First-principles data

## neutral charge state of OV in 3C-SiC under an applied strain of (+1.5, +1.5, −1)%
VASP (PBE, k-mesh) results
E_ZPL: 0.9342 eV
Huang-Rhys (HR) factor S: 0.979
Stark dipole moment along z: -1.14 D

## 3C-SiC:OV⁰ (back atom: C) at ε = (−2, −0.9, −2)%
ΔSCF r2SCAN results
E_ZPL: 1.149 eV

## hBN with C on B(0,0) B(1,2) N(1,1) N(1,2) and O on N(-1,1) and Be on B(-1,1) at (+2, +2)% strain
Our DFT code (PBE) results
E_ZPL: 1.877 eV
Huang-Rhys (HR) factor S: 2.44
Δμ: 17.0 D
ground-state-to-triplet energy gap: 1.51 eV